DFT results

* LiRuF<sub>6</sub> (P312), biaxially strained by +2% in the (11-20) plane: BLYP largest spin moment on one atom 2.058 μB
* GaGe (P4/nmm), lattice parameters set to SnGe values: TM (remark: doubtful: the cell isn't fully relaxed) density of states within about 0.2 eV of the Fermi level 0.491 states/eV per atom, mean Fermi velocity 8.299 10⁵ m/s
* LuPb (Cmcm), lattice parameters set to ScPb values: HISS (remark: without LO-TO splitting) highest zone-center phonon 151 cm⁻¹
* PtNi<sub>2</sub>Al (I-4m2): PBEsol+DMFT largest lasting moment of a d shell in the paramagnet 0.297 μB, largest instantaneous moment of a d shell 1.022 μB, mass enhancement of the quasiparticles 1.784
* LaPt<sub>3</sub>Cu<sub>2</sub> (P6/mmm): DFT-HSE06 (remark: doubtful: it includes the strain energy of another functional's geometry) formation energy -0.77 eV per atom
* ZnBi<sub>2</sub>ZrO<sub>6</sub> (R3): LDA+U volume 12.9 Å³ per atom
* Pb<sub>3</sub>Sn<sub>3</sub>S<sub>2</sub>Se<sub>4</sub> (P-3m1): DFT-PBEsol bulk modulus 57 GPa
* ZnVF6 (P312), on the lattice of ZnNbF6: DFT-r2SCAN largest spin moment on one atom 0.860 μB
* NaLi<sub>3</sub>Be<sub>2</sub>S<sub>4</sub> (Cm), P = 2 GPa: PET-OMAD-S (machine-learned potential) lowest optical phonon at the zone centre (negative if imaginary) 124.0 cm⁻¹
* SbOCl2Br (C2/m): HSE06+D3(BJ) (remark: doubtful) hole mass (harmonic mean over directions) 1.969 m_e
* fluorite CdF<sub>2</sub> (Fm-3m): DFT-r2SCAN lattice constant a 5.404 Å, density 6.332 g/cm³, mean distance to the nearest neighbour 2.340 Å, shortest distance from Cd to its first shell of neighbours 2.340 Å, longest distance from Cd to its first shell of neighbours 2.340 Å; vs expt.: a = 5.388 Å (cubic), density 6.33 g/cm³ (298 K)
* Sc3FeO (Pm-3m), -0.5% biaxial strain in the (111) plane: r2SCAN+rVV10 volume 16.2 Å³ per atom